Relaxed structures from a DFT study of atomic Cl adsorbed on Si-terminated TaSi2(10-12) precovered with 17.7 Ta per nm²

They can include metastable forms and reference structures, such as a clean host or a free molecule. Learned potentials proposed many of the starting structures, and made any amorphous part.

A slab (ClSi60Ta54), relaxed in rev-vdW-DF2 with the first 45 atoms held:
115
Lattice="14.3049 0 0 -4.6427 10.6756 0 0 0 25" pbc="T T F"
Si 10.787 1.638 6
Si 6.519 2.264 6.038
Si -0.298 5.197 6
Si 9.74 5.822 6.038
Si 2.923 8.755 6
Si -1.344 9.381 6.038
Si 13.721 0.529 6.488
Si 2.636 4.087 6.488
Si 5.857 7.646 6.488
Ta 8.317 0.564 6.88
Si 4.068 1.101 6.86
Ta 11.538 4.123 6.88
Si 7.289 4.66 6.86
Ta 0.454 7.681 6.88
Si 10.509 8.218 6.86
Ta 0.257 3.004 7.31
Ta 3.478 6.563 7.31
Ta 6.698 10.121 7.31
Ta 1.67 0.107 7.74
Ta 4.891 3.665 7.74
Ta 8.112 7.224 7.74
Si 9.069 3.049 7.759
Si -2.015 6.607 7.759
Si 1.205 10.166 7.759
Si 12.182 1.921 8.132
Si 1.098 5.48 8.132
Si 4.319 9.038 8.132
Si 6.761 2.045 8.581
Si 2.493 2.671 8.62
Si 9.981 5.604 8.581
Si 5.714 6.229 8.62
Si -1.103 9.162 8.581
Si 8.935 9.788 8.62
Si 9.695 0.936 9.069
Si -1.389 4.494 9.069
Si 1.831 8.053 9.069
Si 0.042 1.508 9.442
Si 3.263 5.067 9.442
Si 6.483 8.625 9.442
Ta 4.291 0.971 9.461
Ta 7.512 4.53 9.461
Ta 10.733 8.088 9.461
Ta 10.536 3.411 9.891
Ta -0.548 6.97 9.891
Ta 2.672 10.528 9.891
Ta 0.859 4.052 10.325
Ta 4.09 7.624 10.326
Ta 11.951 0.48 10.37
Si 5.026 3.44 10.363
Si 8.25 7.005 10.352
Si -2.834 10.566 10.355
Si 8.146 2.326 10.707
Si 11.381 5.879 10.67
Si 0.289 9.454 10.694
Si 1.718 6.598 11.146
Si 2.733 2.448 11.221
Si 12.818 2.991 11.192
Si 5.954 5.995 11.174
Si 9.193 9.55 11.211
Si 4.916 10.15 11.214
Si 8.915 4.843 11.6
Si -2.167 8.391 11.621
Si 5.652 1.305 11.654
Si 10.269 1.947 12.038
Si -0.813 5.52 12.002
Si 2.419 9.067 12.003
Ta 3.489 4.92 12.103
Ta 6.728 8.465 12.114
Ta 0.317 1.36 12.182
Ta 3.329 0.183 12.444
Ta 6.563 3.776 12.407
Ta 9.813 7.293 12.401
Ta 7.921 0.902 12.836
Ta 11.195 4.402 12.759
Ta 0.105 7.946 12.76
Si 1.047 4.018 12.913
Si 4.177 7.4 12.936
Si 12.052 0.31 13.022
Si 6.832 6.176 13.494
Si -4.179 9.731 13.562
Si 3.234 2.725 13.732
Si 12.811 2.819 13.825
Si 1.965 6.58 13.78
Si 4.958 9.954 13.809
Ta 8.934 4.789 14.217
Ta 5.44 1.405 14.284
Ta -2.154 8.295 14.273
Ta -0.667 5.439 14.525
Ta 2.543 9.088 14.544
Ta 10.35 1.85 14.581
Si 10.95 6.195 14.648
Si -0.116 9.748 14.588
Si 7.506 2.818 14.671
Ta 5.027 4.473 14.8
Ta 8.506 7.73 14.793
Ta 2.203 0.491 14.972
Ta 13.498 0.735 15.125
Ta 0.673 2.838 15.14
Ta 5.487 7.755 15.081
Ta 2.299 4.725 15.341
Ta 6.782 9.979 15.571
Ta 8.177 0.639 15.894
Ta 11.551 4.035 15.908
Ta 0.51 7.59 15.927
Ta 7.124 5.541 16.168
Ta 3.299 6.92 16.195
Ta 3.727 2.279 16.352
Ta 10.308 9.019 16.354
Ta 9.008 3.325 16.716
Ta 1.038 10.621 16.685
Ta -1.964 6.704 16.774
Ta 6.271 2.726 16.932
Ta 9.65 6.071 16.905
Ta -1.446 9.415 16.951
Cl 8.477 10.397 17.542

A slab (ClSi60Ta54), relaxed in rev-vdW-DF2 with the first 45 atoms held:
115
Lattice="14.3049 0 0 -4.6427 10.6756 0 0 0 25" pbc="T T F"
Si 10.787 1.638 6
Si 6.519 2.264 6.038
Si -0.298 5.197 6
Si 9.74 5.822 6.038
Si 2.923 8.755 6
Si -1.344 9.381 6.038
Si 13.721 0.529 6.488
Si 2.636 4.087 6.488
Si 5.857 7.646 6.488
Ta 8.317 0.564 6.88
Si 4.068 1.101 6.86
Ta 11.538 4.123 6.88
Si 7.289 4.66 6.86
Ta 0.454 7.681 6.88
Si 10.509 8.218 6.86
Ta 0.257 3.004 7.31
Ta 3.478 6.563 7.31
Ta 6.698 10.121 7.31
Ta 1.67 0.107 7.74
Ta 4.891 3.665 7.74
Ta 8.112 7.224 7.74
Si 9.069 3.049 7.759
Si -2.015 6.607 7.759
Si 1.205 10.166 7.759
Si 12.182 1.921 8.132
Si 1.098 5.48 8.132
Si 4.319 9.038 8.132
Si 6.761 2.045 8.581
Si 2.493 2.671 8.62
Si 9.981 5.604 8.581
Si 5.714 6.229 8.62
Si -1.103 9.162 8.581
Si 8.935 9.788 8.62
Si 9.695 0.936 9.069
Si -1.389 4.494 9.069
Si 1.831 8.053 9.069
Si 0.042 1.508 9.442
Si 3.263 5.067 9.442
Si 6.483 8.625 9.442
Ta 4.291 0.971 9.461
Ta 7.512 4.53 9.461
Ta 10.733 8.088 9.461
Ta 10.536 3.411 9.891
Ta -0.548 6.97 9.891
Ta 2.672 10.528 9.891
Ta 0.858 4.047 10.329
Ta 4.092 7.622 10.328
Ta 11.951 0.478 10.361
Si 5.029 3.44 10.365
Si 8.252 7.006 10.35
Si -2.83 10.562 10.358
Si 8.137 2.332 10.71
Si 11.379 5.882 10.679
Si 0.293 9.456 10.701
Si 1.714 6.6 11.146
Si 2.733 2.437 11.217
Si 12.813 2.989 11.197
Si 5.949 5.994 11.174
Si 9.197 9.546 11.204
Si 4.914 10.15 11.195
Si 8.91 4.847 11.609
Si -2.165 8.388 11.631
Si 5.646 1.31 11.661
Si 10.264 1.942 12.023
Si -0.813 5.523 12.007
Si 2.433 9.054 12.013
Ta 3.481 4.914 12.091
Ta 6.717 8.47 12.091
Ta 0.321 1.357 12.183
Ta 6.564 3.79 12.416
Ta 9.804 7.294 12.407
Ta 3.324 0.177 12.461
Ta 7.92 0.878 12.812
Ta 11.19 4.402 12.767
Ta 0.119 7.95 12.77
Si 1.038 3.997 12.92
Si 4.208 7.363 12.944
Si 12.04 0.304 12.993
Si 6.88 6.232 13.491
Si -4.136 9.728 13.537
Si 3.24 2.722 13.718
Si 12.806 2.804 13.833
Si 1.994 6.586 13.758
Si 4.983 9.971 13.778
Ta 8.927 4.831 14.234
Ta 5.467 1.455 14.292
Ta -2.117 8.306 14.295
Ta -0.681 5.414 14.527
Ta 10.348 1.866 14.562
Si 7.61 2.773 14.611
Si 10.941 6.225 14.643
Ta 2.577 9.093 14.573
Si -0.063 9.77 14.613
Ta 5.001 4.597 14.754
Ta 8.506 7.855 14.823
Ta 2.252 0.49 15.018
Ta 13.476 0.643 15.083
Ta 5.501 7.797 15.097
Ta 0.656 2.789 15.153
Ta 2.26 4.717 15.312
Ta 6.715 10.032 15.642
Ta 8.219 0.629 15.907
Ta 11.528 4.042 15.902
Ta 0.54 7.549 15.889
Ta 7.121 5.596 16.157
Ta 3.365 6.843 16.171
Ta 3.748 2.388 16.322
Ta -3.907 9.056 16.296
Ta 9.013 3.308 16.721
Ta -1.956 6.693 16.748
Ta 5.672 0.026 16.761
Ta 6.318 2.768 16.847
Ta 9.642 6.079 16.9
Ta -1.323 9.37 17.029
Cl -0.108 10.179 19.032

A slab (ClSi60Ta54), relaxed in rev-vdW-DF2 with the first 45 atoms held:
115
Lattice="14.3049 0 0 -4.6427 10.6756 0 0 0 25" pbc="T T F"
Si 10.787 1.638 6
Si 6.519 2.264 6.038
Si -0.298 5.197 6
Si 9.74 5.822 6.038
Si 2.923 8.755 6
Si -1.344 9.381 6.038
Si 13.721 0.529 6.488
Si 2.636 4.087 6.488
Si 5.857 7.646 6.488
Ta 8.317 0.564 6.88
Si 4.068 1.101 6.86
Ta 11.538 4.123 6.88
Si 7.289 4.66 6.86
Ta 0.454 7.681 6.88
Si 10.509 8.218 6.86
Ta 0.257 3.004 7.31
Ta 3.478 6.563 7.31
Ta 6.698 10.121 7.31
Ta 1.67 0.107 7.74
Ta 4.891 3.665 7.74
Ta 8.112 7.224 7.74
Si 9.069 3.049 7.759
Si -2.015 6.607 7.759
Si 1.205 10.166 7.759
Si 12.182 1.921 8.132
Si 1.098 5.48 8.132
Si 4.319 9.038 8.132
Si 6.761 2.045 8.581
Si 2.493 2.671 8.62
Si 9.981 5.604 8.581
Si 5.714 6.229 8.62
Si -1.103 9.162 8.581
Si 8.935 9.788 8.62
Si 9.695 0.936 9.069
Si -1.389 4.494 9.069
Si 1.831 8.053 9.069
Si 0.042 1.508 9.442
Si 3.263 5.067 9.442
Si 6.483 8.625 9.442
Ta 4.291 0.971 9.461
Ta 7.512 4.53 9.461
Ta 10.733 8.088 9.461
Ta 10.536 3.411 9.891
Ta -0.548 6.97 9.891
Ta 2.672 10.528 9.891
Ta 0.851 4.045 10.297
Ta 4.094 7.606 10.34
Ta 11.952 0.485 10.379
Si 5.037 3.433 10.365
Si 8.254 7.011 10.36
Si -2.834 10.57 10.351
Si 8.158 2.32 10.698
Si 11.371 5.878 10.685
Si 0.272 9.459 10.702
Si 1.716 6.585 11.131
Si 2.74 2.443 11.192
Si 12.804 3.007 11.21
Si 5.97 6.003 11.194
Si 9.195 9.565 11.223
Si 4.927 10.136 11.205
Si 8.924 4.857 11.616
Si -2.167 8.407 11.621
Si 5.635 1.296 11.678
Si 10.279 1.952 12.048
Si -0.828 5.503 11.968
Si 2.407 9.036 11.961
Ta 3.508 4.907 12.074
Ta 6.733 8.481 12.146
Ta 0.318 1.369 12.174
Ta 6.606 3.76 12.398
Ta 9.806 7.312 12.415
Ta 3.305 0.192 12.452
Ta 7.911 0.843 12.796
Si 1.065 4.024 12.832
Ta 11.199 4.418 12.805
Ta 0.11 7.931 12.757
Si 12.115 0.357 13.033
Si 4.139 7.388 12.979
Si 6.785 6.235 13.555
Si -4.114 9.802 13.559
Si 3.251 2.737 13.673
Si 1.746 6.271 13.767
Si 4.958 9.947 13.776
Si 12.939 2.934 13.927
Ta 5.481 1.374 14.335
Ta 8.861 4.816 14.255
Ta -2.142 8.303 14.254
Ta -0.771 5.519 14.495
Ta 2.497 9.006 14.47
Ta 10.391 1.9 14.583
Si 7.669 2.669 14.62
Si -0.109 9.737 14.614
Ta 5.151 4.341 14.67
Si 10.878 6.248 14.672
Ta 8.466 7.754 14.813
Ta 2.285 0.614 15.017
Ta 13.658 0.87 15.132
Ta 0.939 3.189 15.174
Ta 5.313 7.795 15.193
Ta 6.868 10.011 15.395
Ta 3.249 5.991 15.739
Ta 8.226 0.501 15.907
Ta 11.512 4.101 15.935
Ta 0.571 7.562 15.942
Ta 7.047 5.566 16.225
Ta -3.938 9.064 16.226
Ta 3.664 2.605 16.319
Ta 8.988 3.336 16.741
Ta -1.991 6.712 16.781
Ta 1.101 10.489 16.785
Ta 6.344 2.706 16.852
Ta 9.589 6.095 16.929
Ta 3.053 8.434 17.024
Ta -1.459 9.397 16.956
Cl 4.78 1.611 18.517

A slab (ClSi60Ta54), relaxed in rev-vdW-DF2 with the first 45 atoms held:
115
Lattice="14.3049 0 0 -4.6427 10.6756 0 0 0 25" pbc="T T F"
Si 10.787 1.638 6
Si 6.519 2.264 6.038
Si -0.298 5.197 6
Si 9.74 5.822 6.038
Si 2.923 8.755 6
Si -1.344 9.381 6.038
Si 13.721 0.529 6.488
Si 2.636 4.087 6.488
Si 5.857 7.646 6.488
Ta 8.317 0.564 6.88
Si 4.068 1.101 6.86
Ta 11.538 4.123 6.88
Si 7.289 4.66 6.86
Ta 0.454 7.681 6.88
Si 10.509 8.218 6.86
Ta 0.257 3.004 7.31
Ta 3.478 6.563 7.31
Ta 6.698 10.121 7.31
Ta 1.67 0.107 7.74
Ta 4.891 3.665 7.74
Ta 8.112 7.224 7.74
Si 9.069 3.049 7.759
Si -2.015 6.607 7.759
Si 1.205 10.166 7.759
Si 12.182 1.921 8.132
Si 1.098 5.48 8.132
Si 4.319 9.038 8.132
Si 6.761 2.045 8.581
Si 2.493 2.671 8.62
Si 9.981 5.604 8.581
Si 5.714 6.229 8.62
Si -1.103 9.162 8.581
Si 8.935 9.788 8.62
Si 9.695 0.936 9.069
Si -1.389 4.494 9.069
Si 1.831 8.053 9.069
Si 0.042 1.508 9.442
Si 3.263 5.067 9.442
Si 6.483 8.625 9.442
Ta 4.291 0.971 9.461
Ta 7.512 4.53 9.461
Ta 10.733 8.088 9.461
Ta 10.536 3.411 9.891
Ta -0.548 6.97 9.891
Ta 2.672 10.528 9.891
Ta 11.946 0.489 10.344
Si 5.032 3.445 10.348
Ta 0.869 4.062 10.33
Si 8.249 7.007 10.361
Ta 4.086 7.603 10.353
Si -2.834 10.56 10.358
Si 8.149 2.329 10.692
Si 11.388 5.892 10.692
Si 0.283 9.447 10.712
Si 12.802 3.04 11.15
Si 2.732 2.437 11.179
Si 5.97 5.999 11.199
Si 1.697 6.593 11.192
Si 9.172 9.551 11.212
Si 4.935 10.115 11.205
Si 5.673 1.283 11.63
Si 8.91 4.838 11.619
Si -2.184 8.422 11.643
Si 10.269 1.952 12.016
Si -0.783 5.495 12.012
Si 2.415 9.053 12.018
Ta 0.269 1.358 12.087
Ta 3.5 4.909 12.068
Ta 6.751 8.478 12.172
Ta 3.327 0.217 12.424
Ta 6.554 3.752 12.423
Ta 9.805 7.305 12.418
Ta 7.945 0.862 12.786
Ta 11.195 4.39 12.762
Ta 0.081 7.977 12.819
Si 12.116 0.408 12.948
Si 0.967 3.826 12.958
Si 4.157 7.391 13.004
Si 3.622 2.689 13.507
Si 6.819 6.164 13.557
Si 9.877 9.836 13.642
Si -1.283 2.993 13.79
Si 1.822 6.456 13.842
Si 4.929 9.928 13.801
Ta 5.647 1.3 14.275
Ta 8.939 4.793 14.253
Ta -2.3 8.488 14.292
Ta 10.414 1.892 14.544
Ta -0.643 5.54 14.557
Si 10.99 6.221 14.587
Ta 2.496 9.012 14.551
Si -0.207 9.842 14.644
Si 7.673 2.718 14.655
Ta 1.919 0.916 14.816
Ta 5.203 4.34 14.879
Ta 8.573 7.649 14.864
Ta 2.292 4.284 15.096
Ta 5.494 7.787 15.136
Ta 13.437 1.041 15.231
Ta 6.998 9.931 15.21
Ta 8.316 0.537 15.89
Ta 11.596 4.069 15.925
Ta 3.353 6.527 15.929
Ta 0.166 3.222 16.064
Ta 0.433 7.719 16.052
Ta 3.9 2.094 16.25
Ta 7.157 5.552 16.264
Ta 10.243 9.301 16.28
Ta 9.092 3.281 16.733
Ta -2.071 6.949 16.716
Ta 1.159 10.513 16.743
Ta 6.436 2.566 16.95
Ta 9.682 6.04 16.93
Ta -1.526 9.766 16.899
Cl 2.029 7.036 17.951

A slab (ClSi60Ta54), relaxed in rev-vdW-DF2 with the first 45 atoms held:
115
Lattice="14.3049 0 0 -4.6427 10.6756 0 0 0 25" pbc="T T F"
Si 10.787 1.638 6
Si 6.519 2.264 6.038
Si -0.298 5.197 6
Si 9.74 5.822 6.038
Si 2.923 8.755 6
Si -1.344 9.381 6.038
Si 13.721 0.529 6.488
Si 2.636 4.087 6.488
Si 5.857 7.646 6.488
Ta 8.317 0.564 6.88
Si 4.068 1.101 6.86
Ta 11.538 4.123 6.88
Si 7.289 4.66 6.86
Ta 0.454 7.681 6.88
Si 10.509 8.218 6.86
Ta 0.257 3.004 7.31
Ta 3.478 6.563 7.31
Ta 6.698 10.121 7.31
Ta 1.67 0.107 7.74
Ta 4.891 3.665 7.74
Ta 8.112 7.224 7.74
Si 9.069 3.049 7.759
Si -2.015 6.607 7.759
Si 1.205 10.166 7.759
Si 12.182 1.921 8.132
Si 1.098 5.48 8.132
Si 4.319 9.038 8.132
Si 6.761 2.045 8.581
Si 2.493 2.671 8.62
Si 9.981 5.604 8.581
Si 5.714 6.229 8.62
Si -1.103 9.162 8.581
Si 8.935 9.788 8.62
Si 9.695 0.936 9.069
Si -1.389 4.494 9.069
Si 1.831 8.053 9.069
Si 0.042 1.508 9.442
Si 3.263 5.067 9.442
Si 6.483 8.625 9.442
Ta 4.291 0.971 9.461
Ta 7.512 4.53 9.461
Ta 10.733 8.088 9.461
Ta 10.536 3.411 9.891
Ta -0.548 6.97 9.891
Ta 2.672 10.528 9.891
Ta 0.859 4.046 10.331
Ta 4.092 7.624 10.327
Si -2.835 10.565 10.35
Ta 11.949 0.48 10.364
Si 5.028 3.441 10.367
Si 8.251 7.007 10.352
Si 8.139 2.332 10.71
Si 11.382 5.881 10.677
Si 0.296 9.458 10.693
Si 1.722 6.593 11.138
Si 2.73 2.441 11.219
Si 12.812 2.99 11.201
Si 5.95 5.995 11.177
Si 9.192 9.545 11.2
Si 4.912 10.158 11.204
Si 8.917 4.847 11.602
Si -2.163 8.39 11.611
Si 5.643 1.314 11.674
Si 10.263 1.954 12.031
Si -0.81 5.516 12.008
Si 2.431 9.062 12.005
Ta 3.484 4.914 12.1
Ta 6.715 8.466 12.098
Ta 0.319 1.355 12.183
Ta 3.327 0.174 12.433
Ta 6.569 3.788 12.413
Ta 9.808 7.295 12.404
Ta 0.122 7.939 12.746
Ta 7.916 0.906 12.832
Ta 11.2 4.41 12.773
Si 1.039 4.001 12.927
Si 4.195 7.375 12.945
Si 12.031 0.315 12.997
Si 6.831 6.205 13.506
Si -4.15 9.712 13.522
Si 3.227 2.713 13.72
Si 1.98 6.58 13.762
Si 4.974 9.98 13.781
Si 12.804 2.804 13.856
Ta 8.935 4.83 14.218
Ta -2.103 8.288 14.25
Ta 5.437 1.444 14.334
Ta -0.679 5.424 14.532
Ta 10.337 1.875 14.573
Ta 2.573 9.084 14.554
Si -0.073 9.755 14.552
Si 7.553 2.823 14.655
Si 10.931 6.24 14.662
Ta 4.988 4.511 14.793
Ta 8.458 7.817 14.81
Ta 2.237 0.475 14.98
Ta 13.479 0.624 15.081
Ta 5.483 7.803 15.107
Ta 0.67 2.779 15.157
Ta 2.246 4.722 15.328
Ta 6.702 10.031 15.639
Ta 8.177 0.651 15.894
Ta 11.536 4.064 15.912
Ta 0.54 7.594 15.912
Ta 7.118 5.532 16.16
Ta 3.344 6.859 16.175
Ta -3.906 8.998 16.243
Ta 3.645 2.376 16.355
Ta 9.004 3.319 16.724
Ta 1.028 10.583 16.682
Ta -1.951 6.716 16.76
Ta 6.308 2.75 16.911
Ta 9.638 6.064 16.91
Ta -1.414 9.394 16.973
Cl 4.761 1.642 18.596

A slab (Si60Ta54), relaxed in rev-vdW-DF2 with the first 45 atoms held:
114
Lattice="14.3049 0 0 -4.6427 10.6756 0 0 0 25" pbc="T T F"
Si 10.787 1.638 6
Si 6.519 2.264 6.038
Si -0.298 5.197 6
Si 9.74 5.822 6.038
Si 2.923 8.755 6
Si -1.344 9.381 6.038
Si 13.721 0.529 6.488
Si 2.636 4.087 6.488
Si 5.857 7.646 6.488
Ta 8.317 0.564 6.88
Si 4.068 1.101 6.86
Ta 11.538 4.123 6.88
Si 7.289 4.66 6.86
Ta 0.454 7.681 6.88
Si 10.509 8.218 6.86
Ta 0.257 3.004 7.31
Ta 3.478 6.563 7.31
Ta 6.698 10.121 7.31
Ta 1.67 0.107 7.74
Ta 4.891 3.665 7.74
Ta 8.112 7.224 7.74
Si 9.069 3.049 7.759
Si -2.015 6.607 7.759
Si 1.205 10.166 7.759
Si 12.182 1.921 8.132
Si 1.098 5.48 8.132
Si 4.319 9.038 8.132
Si 6.761 2.045 8.581
Si 2.493 2.671 8.62
Si 9.981 5.604 8.581
Si 5.714 6.229 8.62
Si -1.103 9.162 8.581
Si 8.935 9.788 8.62
Si 9.695 0.936 9.069
Si -1.389 4.494 9.069
Si 1.831 8.053 9.069
Si 0.042 1.508 9.442
Si 3.263 5.067 9.442
Si 6.483 8.625 9.442
Ta 4.291 0.971 9.461
Ta 7.512 4.53 9.461
Ta 10.733 8.088 9.461
Ta 10.536 3.411 9.891
Ta -0.548 6.97 9.891
Ta 2.672 10.528 9.891
Ta 11.945 0.488 10.344
Si 5.036 3.444 10.347
Ta 0.868 4.06 10.324
Ta 4.086 7.608 10.345
Si 8.25 7.006 10.36
Si -2.836 10.558 10.36
Si 8.146 2.327 10.699
Si 11.387 5.893 10.691
Si 0.285 9.447 10.719
Si 12.805 3.034 11.144
Si 2.727 2.435 11.178
Si 5.967 5.998 11.192
Si 1.695 6.602 11.189
Si 9.173 9.552 11.214
Si 4.934 10.116 11.214
Si 5.678 1.286 11.631
Si 8.911 4.833 11.616
Si -2.185 8.422 11.645
Si 10.265 1.955 12.021
Si -0.777 5.491 11.998
Si 2.423 9.051 12.034
Ta 0.27 1.358 12.093
Ta 3.489 4.913 12.061
Ta 6.758 8.482 12.174
Ta 3.332 0.219 12.421
Ta 6.548 3.754 12.426
Ta 9.803 7.3 12.421
Ta 7.951 0.864 12.804
Ta 11.202 4.384 12.755
Ta 0.083 7.967 12.826
Si 12.118 0.424 12.946
Si 0.981 3.825 12.957
Si 4.159 7.367 12.987
Si 3.6 2.706 13.519
Si 6.844 6.157 13.534
Si 9.814 9.827 13.671
Si -1.265 2.998 13.785
Si 1.88 6.454 13.838
Si 4.928 9.918 13.831
Ta 8.969 4.785 14.245
Ta 5.641 1.331 14.276
Ta -2.318 8.502 14.291
Ta -0.637 5.537 14.532
Ta 10.405 1.874 14.553
Si 11.013 6.215 14.581
Ta 2.533 8.971 14.591
Si -0.229 9.884 14.622
Si 7.661 2.748 14.659
Ta 1.894 0.905 14.813
Ta 5.131 4.438 14.86
Ta 8.585 7.622 14.881
Ta 2.267 4.314 15.132
Ta 5.493 7.733 15.13
Ta 7.036 9.903 15.181
Ta 13.418 1.067 15.258
Ta 8.276 0.558 15.891
Ta 11.603 4.056 15.923
Ta 0.398 7.734 15.921
Ta 3.39 6.522 16.026
Ta 0.111 3.278 16.113
Ta 3.872 2.117 16.236
Ta 7.172 5.514 16.242
Ta 10.231 9.313 16.293
Ta 9.086 3.265 16.739
Ta -2.062 6.959 16.708
Ta 1.137 10.474 16.727
Ta 6.4 2.579 16.924
Ta 9.703 6.005 16.937
Ta -1.527 9.776 16.89
